Calculated properties

Task: estimate the r²SCAN result for orthorhombic TiFeSi (space group Amm2).
Answer: C44 108 GPa, C55 147 GPa and C66 150 GPa

Task: estimate the r²SCAN result for hexagonal ScAg₂Ga (space group P6₃/mmc).
Answer: distance between the nearest silver and gallium atoms 2.68 Å and distance between the nearest scandium and silver atoms 2.92 Å

Task: estimate the r²SCAN result for hexagonal LaMgZn (space group P6̄m2).
Answer: distance between the nearest magnesium and zinc atoms 2.87 Å and distance between the nearest lanthanum and magnesium atoms 3.37 Å

Q: What does r²SCAN give for tetragonal Sr₂Pd₃AgAs₄ (space group P4̄m2)?
A: The shear modulus G is 32.2 GPa, the Young modulus is 86.3 GPa, the transverse contraction ratio is 0.34, the density is 7.32 g/cc, the inverse volume compressibility is 89.0 GPa and the universal anisotropy is 0.25.

Q: What does r²SCAN give for orthorhombic La₄InSnN (space group Cmcm)?
A: The DOS(EF) is 0.47 per eV per atom.

Q: What does r²SCAN give for rhombohedral Y₂CSb (space group R3̄m)?
A: The theoretical energy gap including spin-orbit interaction is 0.00 eV.

Q: What does r2SCAN+rVV10 give for hexagonal SrAs (space group P6̄m2)?
A: The first-neighbor distance r(As–As) is 2.63 Å and the distance between the nearest strontium and arsenic atoms is 3.09 Å.

Task: estimate the r2SCAN+rVV10 result for monoclinic C₁₂H₂Cl₂N₈O₁₄ (space group P2₁/c).
Answer: theoretical smallest direct gap 1.99 eV